Computed values

Calculations on intergranular diffusion of Ga along the Σ5 (310)[001] symmetrical tilt boundary in fcc Cu with r²SCAN (remark: this method missed its lab check) yield a segregation energy from its most stable site in bulk Cu (negative if bound) of -0.19 eV.

With RPBE, we obtain for Sn diffusion along the Cu(111)/β-Si3N4(0001) coincidence interface (matched at 9:1 surface cells, rotated by 0°, Si3N4 strained by -0.3% and -0.3%) (remark: the same calculation in r2SCAN missed its lab check; an idealized interface) a segregation energy from its most stable site in bulk Cu (negative if bound) of -0.43 eV.